DFT results

Within LAK on r²SCAN geometries, an O atom (bonded to 1 In and 3 Zn; 2.90 Å from the defect) at interstitial H (charge -1; as H on metal; nearest metals In at 2.0 Å, In at 2.0 Å, Zn at 2.4 Å, Zn at 2.9 Å and In at 3.1 Å) in amorphous InGaZnO4 of low density (5.53 g/cm³) (remark: such values missed their lab check; a learned potential made the glass; usually not the lowest form at this charge) is found to have a nuclear quadrupole coupling constant C_Q of ¹⁷O of 2.47 MHz.